Formula; Space group; Theory; ΔEf [eV per atom]
SrMgNI; No. 164; DFT (PBEsol); -1.0
ZrSn2O6; P-31m; DFT (r2SCAN); -2.4
CsSbBr6; R-3; DFT (PBEsol); -0.9
LaTi2PdAu; No. 107; MACE-MPA-0 (machine-learned potential); -0.4